First-principles data

Crystal  Space group  Case  Functional  Remark  Result
baddeleyite (ZrO2)  -  Co_Zr center, charge 0, spin 5/2, about C1 symmetry, nucleus: O with 1 Co at 2.14 Å and 2 Zr at 2.26 to 2.29 Å, 2.14 Å from the atom with the most spin  HSE06  -  smallest-magnitude principal value of the ¹⁷O hyperfine tensor 2.23 MHz; principal component of A(¹⁷O) with the second-largest magnitude 10.3 MHz; oxygen-17 hyperfine interaction tensor eigenvalue farthest from zero -66.6 MHz; core-polarisation term of the isotropic ¹⁷O HFCC 23.5 MHz
ZrCl4 adsorbed on the clean IrO2(110) surface  -  0.83 intact molecules per nm²  r²SCAN+rVV10  partly dissociated, with a bond stretched by over 18%; the thin slab distorts; at best metastable, as a reacted form is lower in r2SCAN+rVV10  distortion energy of the surface on adsorption 0.70 eV; adsorbate strain energy (distortion/interaction analysis) 4.03 eV; interaction energy of the strained adsorbate and surface in the distortion/interaction analysis -9.36 eV; nonlocal correlation contribution to the adsorption energy (dispersion) -0.71 eV; adsorption-induced change in zero-point energy 0.04 eV; highest harmonic wavenumber of the adsorbate 388 cm⁻¹
interfacial Mn at coincident Mo(110)/w-AlN(000-1) (N-terminated)  -  0.84 nm² of interface per solute atom, surface cell ratio 6:5, relative rotation 19.5°, residual AlN strain 1.4% / -0.6%  r2SCAN  not checked against measurements; an idealized interface, with no sites tried inside the AlN; includes a transfer of charge that parted faces wouldn't have  solute free-surface segregation energy, AlN fracture surface vs bulk Mo substitutional site (negative if favourable) -2.97 eV
wurtzite AlN  P6_3mc  Ti_Al-O_N pair, charge 0, spin 1, about Cs symmetry, nucleus: Al with 4 N at 1.85 to 1.90 Å, 3.19 Å from the atom with the most spin  r²SCAN on HSE06 geometries  -  ²⁷Al CQ -3.79 MHz; N↑ − N↓ in the atom's Voronoi cell 0.015 electrons
bare Ir(111)  -  Co atom (bonded to N and 3 C) of intact adsorbed Co(CO)3(NO), coverage 0.98 per nm²  RPBE ΔSCF on r²SCAN+rVV10 geometries  its lab check passed, but had no case like this; its calibration, in a metal, may not carry over; at best metastable, as a reacted form is lower; less sure for a transition metal in a compound  Co 2p3/2 core-level binding energy relative to EF (calibrated against one experimental peak) 779.11 eV
SiBr4* dissociation to SiBr3* + Br* at the (111) surface of molybdenum  -  -  harmonic transition-state theory on RPBE//rev-vdW-DF2  it probably has a faster way to split; no saddle, as the path falls straight to the products; a reactant or product has no intact minimum; further bonds break past the saddle  log10 of the reverse rate coefficient in s⁻¹ per surface site at 300 °C, for unit coverages of the reacting species -17.7
non-defective Si-O bond near the SiO2-on-GaN interface (polar faces)  -  1.4 Å into the amorphous SiO2 from interface 2, the N face, (000-1), of GaN against SiO2, total charge 0, reaction: Si-O + H2 → Si-H + H-O  HISS  one path at one site in one model; the bonds that change differ from those named; may include a change elsewhere in the stack; not checked against measurements  forward activation energy 3.24 eV; ETS − EFS 1.62 eV; reaction energy, ΔE 1.62 eV
pristine Si0.5Ge0.5(100) with buckled dimers in a p(2×2) arrangement  -  F atom (in FN; bonded to N) of reacted NF3 (split into FN (on Ge and Si), F (on Si) and F (on Ge)), areal coverage of 0.82 per square nanometer  r²SCAN on r²SCAN+rVV10 geometries  one random arrangement of the alloy; other products may be lower; less sure, as electrons probably drifted into a level that the hole pulls down  Bader charge on F in the core-hole state, including the charge of the hole 0.10 e; increase in the adsorbate's Bader electron population with the core hole (an overestimate of the charge transfer) 0.56
a-In-Ga-O (cation ratio In:Ga = 1:2)  -  O atom (bonded to 3 Ga at 1.85 to 2.02 Å), defect-free, melt-quenched sample 5  r2SCAN  such values missed their lab check; a learned potential made the glass  ¹⁷O quadrupole coupling C_Q (eQV_zz/h) 5.17 MHz; η (EFG) 0.46
bare monoclinic-phase HfO2 (-111) substrate  -  I atom (bonded to Hf, and to 2 Hf of the surface) of intact adsorbed HfI4, areal coverage of 0.76 per square nanometer  r²SCAN ΔSCF on r²SCAN+rVV10 geometries  its lab check passed, but had no case like this  EB(I 3d5/2) (adsorbate-free surface E_vac = 0, calibrated to one experimental line) 624.66 eV
4H-SiC  P6_3mc  P_Si-P_C pair, 4H polytype, charge +1, spin 1/2, on the hexagonal site of C and the quasi-cubic site of Si, about Cs symmetry, nucleus: Si with 4 C at 1.87 to 1.91 Å, 3.11 Å from the atom with the most spin, mean of 2 alike  PBEsol on HSE06 geometries  this charge is never the stable one  N↑ − N↓ in the atom's Voronoi cell 0.014 electrons
amorphous In-Ga-Zn oxide (In:Ga:Zn = 1:3:6)  -  O atom (bonded to 1 In and 3 Zn; 2.78 Å from the defect) at an O vacancy holding one H (charge +1; as H on metal; the missing O was bonded to 1 Ga and 3 Zn; nearest metals Ga at 1.8 Å, Zn at 2.0 Å, Zn at 2.3 Å, Zn at 2.8 Å and Ga at 3.4 Å)  HSE06 on r²SCAN geometries  such values missed their lab check; a learned potential made the glass  ¹⁷O quadrupole coupling C_Q (eQV_zz/h) 1.58 MHz
OH-terminated amorphous InGaZnO4 (6.9 OH nm⁻²)  -  N atom (in C8H19N2OW; bonded to C and W) of the adsorbed product of the step O-W(NtBu)2(NMe2)* + H2O → O-W(NtBu)2(OH)* + HNMe2 (earlier: W(NtBu)2(NMe2)2 binds at O-H and loses NMe2 as HNMe2), areal coverage of 0.86 per square nanometer  PBEsol ΔSCF on r²SCAN+rVV10 geometries  its lab check passed, but had no case like this; one small patch, and a learned potential made the glass; the surface is metastable, as it has a lower form; the product may have lower forms  EB(N 1s) (adsorbate-free surface E_vac = 0, calibrated to one experimental line) 402.48 eV
amorphous Ga-Zn oxide (Ga:Zn = 1:2)  -  Ga atom (with a share of the trapped electrons; neighbours O at 1.86, 1.87 and 1.99 Å; nearest metal Zn at 2.44 Å; 2.39 Å from the defect) at interstitial H (charge -1; as a hydroxyl; nearest metals Ga at 2.4 Å, Zn at 2.5 Å, Zn at 2.5 Å, Zn at 2.7 Å and Zn at 2.7 Å)  HSE06 ΔSCF on r²SCAN geometries  not checked against measurements; a learned potential made the glass; metals trap two of the electrons, and in HSE06 such forms are almost never as stable as charge +1; includes a lasting rearrangement of the glass; without the cell's charged background, about 0.2 eV higher per unit of positive charge  core-electron binding energy shift ΔCEBE of Ga 2p from the Ga mean in the defect-free film -0.62 eV
N-incorporated SiO2 on the polar surfaces of 4H-SiC  -  O atom (bonded to 1 C at 1.43 Å and 1 Si at 1.62 Å with an angle of 135°; 2.6 Å from the defect's centre; 0.6 Å into the amorphous SiO2 from the interface at the C face (000-1) of 4H-SiC) at interstitial H (charge +1; at the interface at the C face (000-1) of 4H-SiC) in a stack  HSE06 ΔSCF  atoms' shifts narrowly missed their lab check; one small model of the interface  O 1s core-level shift with respect to the mean binding energy in the interior of a-SiO2 without the defect 0.25 eV
the reaction Al(C2H5)3* + ZrCl4* → Al(C2H5)3Cl* + ZrCl3* on Al-terminated D023-ZrAl3(110)  -  -  optB88-vdW//rev-vdW-DF2  this method puts whole depositions too far uphill  ΔE_rxn (species adsorbed separately) 0.80 eV
the gas-phase silylation ReCl5 + SiHCl3 → Re(SiCl3)Cl4 + HCl  -  -  ωB97X-D3(BJ)  an atom bridges the metal and another atom in the product  298 K reaction entropy at 1 bar -14.1 J/(mol K); zero-point energy correction to the reaction enthalpy -6.2 kJ mol⁻¹
acetic acid-induced Ta–O scission in TaO(OH)2-OTaO(OH)2 (a cluster mimicking Ta2O5) in aqueous medium  -  1 M etchant, 3 more waters treated explicitly, bond from the metal to the incoming group forms first  PBE0-D3(BJ)/SMD//B3LYP-D4  this method missed its lab check; includes the metal's uptake of water; the metal may hold too few waters; forms with a further bridge, which can be much lower, were left out  free energy of the Ta–O bond-breaking transition state TS4 relative to the isolated reactants at 25 °C -32.4 kJ mol⁻¹
adsorbate-free MgO(100)  -  ordered monolayer of the alcohol C4H10O (R-OH → RO* + H*, R = butyl, H* on a surface anion), surface density 3.79 molecules per nm², 1 in each cell  rev-vdW-DF2  protons moved, so the layer isn't quite the equation's product  N_gauche in the tails 0 per cell; average number of molecule–surface bonds 1 per molecule; length of the bond between the molecule's oxygen atom and the surface magnesium atom 2.20 Å
[WO3(C6H5O3)(OH)]2- in aqueous media  -  distorted octahedral, singlet, ligand bound by 1 carbonyl O and 1 phenolic O; ligand, in any protonation state: maltolate  ωB97M-V/SMD//B3LYP-D4 with no outer waters  -  q_IAO(W) 1.98 e; intrinsic atomic orbital charge on the maltolate ligand -0.58 e; intrinsic atomic orbital (IAO) charge of the hydroxo ligand -0.63 e; average IAO charge per oxo ligand -0.92 e; most positive H atomic charge (IAO) 0.368 e
α-cristobalite SiO2(101) with 4.9 single silanols per nm²  -  N atom (in a molecule with no bond to the surface; bonded to 2 H and C; accepting an H bond from O, donating an H bond to O) of intact adsorbed ethylenediamine, coverage 0.61 per nm²  r²SCAN on r²SCAN+rVV10 geometries  -  N Bader charge (ground state) -1.20 e; Bader charge on N in the core-hole state, including the charge of the hole -1.23 e; increase in the adsorbate's Bader electron population with the core hole (an overestimate of the charge transfer) 0.12
a-In–Ga–Zn–O with cation ratio In:Ga:Zn = 1:2:1  -  O atom (bonded to 2 Ga and 1 Zn; to 3 Ga without the defect; 3.90 Å from the defect) at an O vacancy with one H 2.4 Å away (charge -1; as H on metal; the missing O was bonded to 3 Ga; the metals nearest to the vacant site are Ga at 1.4 Å, Zn at 2.0 Å, Ga at 2.3 Å, Zn at 3.0 Å and Ga at 3.2 Å)  HSE06 on r²SCAN geometries  such values missed their lab check; a learned potential made the glass; metals trap two of the electrons, and in HSE06 such forms are almost never as stable as charge +1  ¹⁷O quadrupole coupling C_Q (eQV_zz/h) 4.58 MHz
rutile TiO2  -  Ru_Ti center, μ_tot(q = +1) = 3 μB, μ_tot(q = 0) = 2 μB, q = +1 in a metastable atomic configuration  HISS  depends on the cell's size; the host also self-traps holes; such barriers missed their lab check, and real ones can be far lower  classical thermal barrier for hole capture from the 1D configuration-coordinate model, starting charge state 0 0.26 eV; non-radiative hole-capture barrier by Marcus theory, starting from charge state 0 0.23 eV
Pd2Si  P-62m  migration of the Zn interstitial  optB86b-vdW on r²SCAN geometries  not checked against measurements; a lower path may be missing  in-plane migration barrier, (001) plane 3.32 eV; upper bound on the migration barrier for three-dimensional diffusion 3.44 eV; formation energy of the highest transition state for Zn migration, referenced to bulk Zn 3.34 eV